Calculations on inward hopping of F atoms at the NiSi(111) surface with Ni/Si termination (axes b < a < c, 1.3 F atoms/nm², from its most stable site on the surface to that up to 2.15 Å deep) with rev-vdW-DF2 (remark: not checked against measurements; a whole plane shifted sideways, so it may depend on the slab's size; the saddle leads to a state with a displaced host atom) yield a kinetic prefactor (300 °C) of 5.3e+12 s⁻¹.